First-principles data

Task: estimate the CCSD(T)//ωB97X-D3(BJ) result for the gas-phase oxidative addition RhCl(PF3) + SiH2Cl2 → Rh(SiH2Cl)Cl2(PF3) (remark: the same calculation in ωB97M-V missed its lab check on activation energies; its basis overbinds saddles with such heavy atoms, so the barrier is probably too low).
Answer: TS enthalpy at 298 K relative to separated reactants (singlet pathway, step 2 of 2) -102.5 kJ/mol

Task: estimate the ωB97M-V//ωB97X-D3(BJ) result for the gas-phase protolysis Ru(EtCp)(dmpd) + HCl → Ru(EtCp)Cl + Hdmpd (Hdmpd: 2,4-dimethyl-1,3-pentadiene, dmpd: 2,4-dimethylpentadienyl) (remark: this method missed its lab check on activation energies).
Answer: TS enthalpy at 298 K relative to separated reactants (singlet pathway, step 2 of 2) 46.7 kJ/mol

Q: What does ωB97M-V//ωB97X-D3(BJ) give for the metathesis reaction BCl$_3$ + AlI$_3$ → BCl$_2$I + AlClI$_2$ in the gas phase (remark: not checked against measurements)?
A: The TS enthalpy at 298 K relative to separated reactants (singlet pathway, step 2 of 2) is -6.0 kJ/mol.

Task: estimate the r2SCAN-D4//ωB97X-D3(BJ) result for the vapor-phase conversion of IrCl3 into IrH(SiH3)Cl3 via SiH4 oxidative addition (remark: the same calculation in ωB97M-V missed its lab check on activation energies; spin-contaminated; a lower saddle may exist; strong spin-orbit coupling is left out).
Answer: TS enthalpy at 298 K relative to separated reactants (singlet pathway, step 2 of 2) -97.5 kJ/mol

Q: What does r2SCAN-D4//ωB97X-D3(BJ) give for the bimolecular oxidative-addition reaction between MoCl$_4$(g) and H$_2$(g) producing MoH$_2$Cl$_4$(g) (remark: the same calculation in ωB97M-V missed its lab check on activation energies; part of the path wasn't followed, so the barrier may be higher)?
A: The activation enthalpy ΔH‡ at 298 K relative to separated reactants (singlet pathway) is 179.1 kJ/mol.

Task: estimate the ωB97M-V//ωB97X-D3(BJ) result for the gas-phase ligand exchange Pt(MeCp)(CH3)3 + Al(CH3)2Cl → Pt(MeCp)(CH3)2Cl + Al(CH3)3 (remark: not checked against measurements).
Answer: TS enthalpy at 298 K relative to separated reactants (singlet pathway, step 2 of 2) 80.6 kJ/mol

Task: estimate the PBE0-D3(BJ)//ωB97X-D3(BJ) result for the gas-phase ligand exchange IrF6 + SiH2I2 → IrF5I + SiH2FI (remark: not checked against measurements; one step's saddle wasn't found in DFT; strong spin-orbit coupling is left out).
Answer: transition-state enthalpy at 298 K (relative to the separated reactants, quartet path, step 2 of 2) -21.5 kJ/mol

Q: What does ωB97M-V//ωB97X-D3(BJ) give for the gas-phase ligand exchange Rh(CH2CHCHCH2)Cp + AlH3 → RhH(CH2CHCHCH2) + AlH2Cp (remark: not checked against measurements; one step's saddle wasn't found in DFT)?
A: The TS enthalpy at 298 K relative to separated reactants (singlet pathway, step 1 of 2) is 17.6 kJ/mol.

Task: estimate the PBE0-D3(BJ)//ωB97X-D3(BJ) result for the gas-phase insertion ZrF4 + SiH2 → Zr(SiH2F)F3 (remark: the same calculation in ωB97M-V missed its lab check on activation energies).
Answer: TS enthalpy at 298 K relative to separated reactants (singlet pathway, step 2 of 2) -118.4 kJ/mol

Q: What does ωB97M-V//ωB97X-D3(BJ) give for the metathesis reaction TiCl$_4$ + Al(C$_2$H$_5$)$_3$ → Ti(C$_2$H$_5$)Cl$_3$ + Al(C$_2$H$_5$)$_2$Cl in the gas phase (remark: not checked against measurements)?
A: The TS enthalpy at 298 K relative to separated reactants (singlet pathway, step 2 of 2) is -36.8 kJ/mol.

Q: What does r2SCAN-D4//ωB97X-D3(BJ) give for the metathesis reaction IrF$_6$ + BCl$_3$ → IrClF$_5$ + BCl$_2$F in the gas phase (remark: not checked against measurements; strong spin-orbit coupling is left out)?
A: The transition-state enthalpy at 298 K (relative to the separated reactants, quartet path, step 2 of 2) is 106.7 kJ/mol.

Task: estimate the PW6B95-D3(BJ)//ωB97X-D3(BJ) result for the metathesis reaction MoOCl$_3$ + BH$_3$ → MoH(O)Cl$_2$ + BH$_2$Cl in the gas phase (remark: not checked against measurements).
Answer: transition-state enthalpy at 298 K (relative to the separated reactants, doublet path, step 2 of 2) -73.7 kJ/mol

Task: estimate the ωB97M-V//ωB97X-D3(BJ) result for the gas-phase ligand exchange HfCl4 + SiH2Cl2 → HfHCl3 + SiHCl3 (remark: not checked against measurements; a lower saddle may exist).
Answer: TS enthalpy at 298 K relative to separated reactants (singlet pathway, step 1 of 2) 96.4 kJ/mol

Task: estimate the PW6B95-D3(BJ)//ωB97X-D3(BJ) result for the gas-phase ligand exchange Rh(CH2CHCH2)3 + AlH(CH3)2 → RhH(CH2CHCH2)2 + Al(CH2CHCH2)(CH3)2 (remark: not checked against measurements).
Answer: TS enthalpy at 298 K relative to separated reactants (singlet pathway, step 1 of 2) 0.5 kJ/mol

Task: estimate the PW6B95-D3(BJ)//ωB97X-D3(BJ) result for the addition reaction WOCl$_4$ + BH$_3$ → WH(BH$_2$O)Cl$_4$ in the gas phase (remark: not checked against measurements).
Answer: TS enthalpy at 298 K relative to separated reactants (singlet pathway, step 1 of 2) -3.0 kJ/mol

Task: estimate the ωB97M-V//ωB97X-D3(BJ) result for the gas-phase oxidative addition Ni(PF3)3 + HI → NiHI(PF3)3 (remark: this method missed its lab check on activation energies).
Answer: TS enthalpy at 298 K relative to separated reactants (singlet pathway, step 2 of 2) -54.8 kJ/mol